First-principles data

Task: estimate the r²SCAN+rVV10 result for Sr3Bi2F [Pnma, #62].
Answer: average partial charge on strontium by Bader partitioning 1.44 e, average partial charge on bismuth by Bader partitioning -1.70 e and average partial charge on fluorine by Bader partitioning -0.91 e

Task: estimate the r²SCAN+rVV10 result for BiPdIn2S6 [P21/m, #11].
Answer: average partial charge on bismuth by Bader partitioning 1.35 e, average partial charge on palladium by Bader partitioning 0.51 e, average partial charge on indium by Bader partitioning 1.42 e and average partial charge on sulfur by Bader partitioning -0.78 e

Q: What does r2SCAN meta-GGA give for Na2OsO4 [P-62m, #189]?
A: The average partial charge on sodium by Bader partitioning is 0.89 e, the average partial charge on osmium by Bader partitioning is 2.49 e and the average partial charge on oxygen by Bader partitioning is -1.07 e.

Q: What does r2SCAN meta-GGA give for AcH2F6 [C2/m, #12]?
A: The average partial charge on actinium by Bader partitioning is 2.55 e, the average partial charge on hydrogen by Bader partitioning is 0.75 e and the average partial charge on fluorine by Bader partitioning is -0.68 e.

Q: What does r2SCAN meta-GGA give for Hf4Fe4Ge7 [I4/mmm]?
A: The average partial charge on hafnium by Bader partitioning is 1.41 e, the average partial charge on iron by Bader partitioning is 0.05 e and the average partial charge on germanium by Bader partitioning is -0.83 e.

Q: What does r2SCAN meta-GGA give for VNi5In [P4/mmm]?
A: The average partial charge on vanadium by Bader partitioning is 1.16 e, the average partial charge on nickel by Bader partitioning is -0.30 e and the average partial charge on indium by Bader partitioning is 0.36 e.

Q: What does r²SCAN+rVV10 give for C5H4CuO4 [P41212, #92]?
A: The average partial charge on copper by Bader partitioning is 1.24 e, the average partial charge on hydrogen by Bader partitioning is 0.09 e, the average partial charge on carbon by Bader partitioning is 0.65 e and the average partial charge on oxygen by Bader partitioning is -1.21 e.

Q: What does r²SCAN+U give for layered LiFe(SO4)(OH)?
A: The average partial charge on lithium by Bader partitioning is 0.91 e, the average partial charge on iron by Bader partitioning is 1.52 e, the average partial charge on hydrogen by Bader partitioning is 0.61 e, the average partial charge on sulfur by Bader partitioning is 4.09 e and the average partial charge on oxygen by Bader partitioning is -1.43 e.